Computed values

Sc6WO12 in R-3 (+2% uniaxial strain along [1-100]) was studied in SCAN0, where its theoretical Eg (direct) equals 5.814 eV.
CrRh₄ in I4/m was studied in DFT (LDA) (remark: doubtful: it includes the strain energy of another functional's geometry), where its ΔHf equals -0.01 eV per atom.
CoIn4Cu5 in P3m1 (on the lattice of CoAg4Cu5) was studied in DFT-r2SCAN, where its mean nearest-neighbor separation equals 2.556 angstrom and its mean distance between the indium site and the 12 closest atoms equals 2.854 angstrom.
PdCo₂Pt₅Ni₂ in P2/m was studied in DFT-r2SCAN (remark: without LO-TO splitting), where its highest phonon wavenumber at q = 0 (without LO–TO splitting) equals 245 cm^-1.
SrCoPdO₆ in P312 (on the lattice of SrRhPdO6) was studied in N12, where its density of electronic states g(E) within roughly 0.2 eV on either side of the Fermi level equals 0.602 states/eV per atom, its spin polarisation of the electronic states near the Fermi level equals -95.10 % and its maximum local spin moment equals 0.992 Bohr magnetons.
Sr2CaB2Se6 in C2/m was studied in DFT-PBEsol, where its hole eff. mass (directional harmonic avg.) equals 0.511 m0.
Within DFT-PBEsol, mercuric oxide (HgO) in I4/mmm (remark: doubtful) is found to have a lattice constant c of 4.801 angstrom and a mean nearest-neighbor separation of 2.400 angstrom.
Within DFT-r2SCAN, Ba2BiNbO6 in C2/m is found to have a cell length a of 10.46 angstrom, a lattice constant b of 6.045 angstrom, a lattice constant c of 6.113 angstrom, a theoretical density of 7.078 g/cm^3, a mean nearest-neighbor separation of 2.172 angstrom and a ∠(a, c) of the conventional cell of 125.3 deg.